a Si dangling bond (backed by three O) near the interface of SiO2 on Si(001) (model 3), 3.6 Å into the amorphous SiO2 from interface 2, total charge 0, reaction: Si• + H2O → Si-OH + H by r²SCAN (remark: one path at one site in one model; the bonds that change differ from those named; the products have a lower arrangement; only H's modes are counted; not checked against measurements) → zero-point correction to the forward barrier (with hydrogen) -0.276 eV, zero-point correction to the forward barrier (with deuterium) -0.195 eV, zero-point correction to the reverse barrier (with hydrogen) 0.009 eV, zero-point correction to the reverse barrier (with deuterium) 0.006 eV, zero-point correction to the reaction energy (with hydrogen) -0.285 eV, zero-point correction to the reaction energy (with deuterium) -0.201 eV